{"formula": "gas-phase reaction SnH3(NEt2) → SnH2 + HNEt2", "xc": "PBE0-D3(BJ)", "imaginary frequency of the transition state (absolute value) [cm-1]": 1330, "TS Sn-H bond distance (cleaving bond) [angstrom]": 1.773, "TS Sn-N bond distance (cleaving bond) [angstrom]": 2.178, "length of the incipient N-H bond at the first-order saddle point [angstrom]": 1.636}
{"formula": "gas-phase reaction RhI3 + NH3 → RhI2(NH2) + HI", "xc": "PBE0-D3(BJ)", "imaginary frequency of the transition state (absolute value) [cm-1]": 396, "TS N-H bond distance (cleaving bond) [angstrom]": 2.050, "TS Rh-I bond distance (cleaving bond) [angstrom]": 2.746, "length of the incipient I-H bond at the first-order saddle point [angstrom]": 1.647, "length of the incipient Rh-N bond at the first-order saddle point [angstrom]": 1.942}
{"formula": "gas-phase reaction SnH3Br → SnH2 + HBr", "xc": "PBE0-D3(BJ)", "imaginary frequency of the transition state (absolute value) [cm-1]": 734, "TS Sn-H bond distance (cleaving bond) [angstrom]": 1.845, "TS Sn-Br bond distance (cleaving bond) [angstrom]": 2.853, "length of the incipient Br-H bond at the first-order saddle point [angstrom]": 1.749}
{"formula": "gas-phase reaction Sn(NMe2)4 + NH3 → Sn(NH2)(NMe2)3 + HNMe2", "xc": "PBE0-D3(BJ)", "imaginary frequency of the transition state (absolute value) [cm-1]": 1202, "TS N-H bond distance (cleaving bond) [angstrom]": 1.309, "TS Sn-N bond distance (cleaving bond) [angstrom]": 2.203, "length of the incipient N-H bond at the first-order saddle point [angstrom]": 1.272, "length of the incipient Sn-N bond at the first-order saddle point [angstrom]": 2.266}
{"formula": "gas-phase reaction WOBr4 + SiH4 → W(O)HBr3 + SiH3Br", "xc": "PBE0-D3(BJ)", "imaginary frequency of the transition state (absolute value) [cm-1]": 160, "TS Si-H bond distance (cleaving bond) [angstrom]": 1.665, "TS W-Br bond distance (cleaving bond) [angstrom]": 2.747, "length of the incipient W-H bond at the first-order saddle point [angstrom]": 1.804, "length of the incipient Br-Si bond at the first-order saddle point [angstrom]": 2.651}
{"formula": "the gas-phase reaction Sc(N(CH3)2)3 → ScH(N(CH3)2)2 + CH3NCH2", "xc": "PBE0-D3(BJ)", "imaginary frequency of the transition state (magnitude) [cm-1]": 232, "stretched C-H bond length in the TS geometry (bond breaking) [angstrom]": 2.144, "stretched Sc-N bond length in the TS geometry (bond breaking) [angstrom]": 2.239, "transition-state Sc–H distance for the bond being formed [angstrom]": 1.931}
{"formula": "gas-phase reaction TeHI → Te + HI", "xc": "PBE0-D3(BJ)", "imaginary frequency of the transition state (absolute value) [cm-1]": 350, "TS Te-H bond distance (cleaving bond) [angstrom]": 2.580, "TS Te-I bond distance (cleaving bond) [angstrom]": 3.240, "length of the incipient I-H bond at the first-order saddle point [angstrom]": 1.638}
{"formula": "the gas-phase reaction BH2(iBu) → BH3 + Me2C=CH2", "xc": "ωB97M-V", "imaginary frequency of the transition state (absolute value) [cm-1]": 160, "TS C-H bond distance (cleaving bond) [angstrom]": 1.864, "TS B-C bond distance (cleaving bond) [angstrom]": 1.783, "length of the incipient B-H bond at the first-order saddle point [angstrom]": 1.218}
{"formula": "gas-phase reaction Al(CH3CH(CH2)CH3)2(acac) → Al(CH3CH(CH2)CH3)(acac)(CH3) + CH3CHCH2", "case": "acac: acetylacetonate", "xc": "PBE0-D3(BJ)", "imaginary frequency of the transition state (magnitude) [cm-1]": 384, "dTS(C–C) of the breaking bond [angstrom]": 2.262, "stretched Al-C bond length in the TS geometry (bond breaking) [angstrom]": 2.084, "transition-state Al–C distance for the bond being formed [angstrom]": 2.191}
{"formula": "gas-phase reaction AlH2(tBu) → AlH + isobutane", "xc": "PBE0-D3(BJ)", "imaginary frequency of the transition state (absolute value) [cm-1]": 850, "TS Al-H bond distance (cleaving bond) [angstrom]": 1.589, "TS Al-C bond distance (cleaving bond) [angstrom]": 2.405, "length of the incipient C-H bond at the first-order saddle point [angstrom]": 1.866}
{"formula": "gas-phase reaction BCl2(NHMe) → BHCl2 + HN=CH2", "xc": "PBE0-D3(BJ)", "imaginary frequency of the transition state (absolute value) [cm-1]": 449, "TS C-H bond distance (cleaving bond) [angstrom]": 1.895, "TS B-N bond distance (cleaving bond) [angstrom]": 1.634, "length of the incipient B-H bond at the first-order saddle point [angstrom]": 1.252}
{"formula": "gas-phase reaction P(OEt)3 → PH(OEt)2 + MeCHO", "xc": "PBE0-D3(BJ)", "imaginary frequency of the transition state (absolute value) [cm-1]": 394, "TS C-H bond distance (cleaving bond) [angstrom]": 1.280, "TS P-O bond distance (cleaving bond) [angstrom]": 2.083, "length of the incipient P-H bond at the first-order saddle point [angstrom]": 1.708}
{"formula": "gas-phase reaction ZnCl(NEtMe) → ZnCl(NHMe) + C2H4", "xc": "PBE0-D3(BJ)", "imaginary frequency of the transition state (absolute value) [cm-1]": 1153, "TS C-H bond distance (cleaving bond) [angstrom]": 1.689, "TS N-C bond distance (cleaving bond) [angstrom]": 1.554, "length of the incipient N-H bond at the first-order saddle point [angstrom]": 1.154}
{"formula": "the gas-phase reaction Se(NEtMe)2 → SeH(NEtMe) + MeN=CHMe", "xc": "PBE0-D3(BJ)", "imaginary frequency of the transition state (absolute value) [cm-1]": 474, "TS C-H bond distance (cleaving bond) [angstrom]": 1.318, "TS Se-N bond distance (cleaving bond) [angstrom]": 2.474, "length of the incipient Se-H bond at the first-order saddle point [angstrom]": 1.786}
{"formula": "gas-phase reaction GaEt3 + NH3 → GaEt2(NH2) + C2H6", "xc": "PBE0-D3(BJ)", "imaginary frequency of the transition state (absolute value) [cm-1]": 1507, "TS N-H bond distance (cleaving bond) [angstrom]": 1.320, "TS Ga-C bond distance (cleaving bond) [angstrom]": 2.267, "length of the incipient C-H bond at the first-order saddle point [angstrom]": 1.429, "length of the incipient Ga-N bond at the first-order saddle point [angstrom]": 2.006}
{"formula": "gas-phase reaction SnMe3(OtBu) → SnMe3(OH) + Me2C=CH2", "xc": "PBE0-D3(BJ)", "imaginary frequency of the transition state (absolute value) [cm-1]": 1831, "TS C-H bond distance (cleaving bond) [angstrom]": 1.399, "TS O-C bond distance (cleaving bond) [angstrom]": 1.886, "length of the incipient O-H bond at the first-order saddle point [angstrom]": 1.228}
{"formula": "gas-phase reaction Ti(NHtBu)4 → Ti(NH2)(NHtBu)3 + Me2C=CH2", "xc": "PBE0-D3(BJ)", "imaginary frequency of the transition state (absolute value) [cm-1]": 1170, "TS C-H bond distance (cleaving bond) [angstrom]": 1.629, "TS N-C bond distance (cleaving bond) [angstrom]": 1.550, "length of the incipient N-H bond at the first-order saddle point [angstrom]": 1.165}
{"formula": "gas-phase reaction Ga(OMe)3 → GaH(OMe)2 + HCHO", "xc": "PBE0-D3(BJ)", "imaginary frequency of the transition state (absolute value) [cm-1]": 476, "TS C-H bond distance (cleaving bond) [angstrom]": 1.734, "TS Ga-O bond distance (cleaving bond) [angstrom]": 2.065, "length of the incipient Ga-H bond at the first-order saddle point [angstrom]": 1.648}
{"formula": "gas-phase reaction BCl2(NEtMe) → BCl2(NHMe) + C2H4", "xc": "PBE0-D3(BJ)", "imaginary frequency of the transition state (absolute value) [cm-1]": 2084, "TS C-H bond distance (cleaving bond) [angstrom]": 1.341, "TS N-C bond distance (cleaving bond) [angstrom]": 2.101, "length of the incipient N-H bond at the first-order saddle point [angstrom]": 1.448}
{"formula": "gas-phase reaction Al(dmap)I2 → Al(CH3)I2 + CH3N(CH3)CH2CHO", "case": "dmap: 1-dimethylamino-2-propoxide", "xc": "PBE0-D3(BJ)", "imaginary frequency of the transition state (magnitude) [cm-1]": 321, "dTS(C–C) of the breaking bond [angstrom]": 2.266, "stretched Al-O bond length in the TS geometry (bond breaking) [angstrom]": 1.908, "transition-state Al–C distance for the bond being formed [angstrom]": 2.088}
{"formula": "gas-phase reaction SeHPh → Se + C6H6", "xc": "PBE0-D3(BJ)", "imaginary frequency of the transition state (absolute value) [cm-1]": 234, "TS Se-H bond distance (cleaving bond) [angstrom]": 2.059, "TS Se-C bond distance (cleaving bond) [angstrom]": 2.182, "length of the incipient C-H bond at the first-order saddle point [angstrom]": 1.112}
{"formula": "the gas-phase reaction Sn(iPr)Cl3 → SnHCl3 + propene", "xc": "PBE0-D3(BJ)", "imaginary frequency of the transition state (absolute value) [cm-1]": 948, "TS C-H bond distance (cleaving bond) [angstrom]": 1.776, "TS Sn-C bond distance (cleaving bond) [angstrom]": 2.281, "length of the incipient Sn-H bond at the first-order saddle point [angstrom]": 1.851}
{"formula": "the gas-phase reaction La(NEt2)3 + NH3 → La(NH2)(NEt2)2 + HNEt2", "xc": "PBE0-D3(BJ)", "imaginary frequency of the transition state (absolute value) [cm-1]": 1235, "TS N-H bond distance (cleaving bond) [angstrom]": 1.274, "TS La-N bond distance (cleaving bond) [angstrom]": 2.524, "length of the incipient N-H bond at the first-order saddle point [angstrom]": 1.356, "length of the incipient La-N bond at the first-order saddle point [angstrom]": 2.551}
{"formula": "the gas-phase reaction Ti(N(CH3)2)2Cl2 → Ti(CH3NCH2)Cl2 + HN(CH3)2", "xc": "PBE0-D3(BJ)", "imaginary frequency of the transition state (magnitude) [cm-1]": 1514, "stretched C-H bond length in the TS geometry (bond breaking) [angstrom]": 1.49, "stretched Ti-N bond length in the TS geometry (bond breaking) [angstrom]": 2.024, "transition-state N–H distance for the bond being formed [angstrom]": 1.305}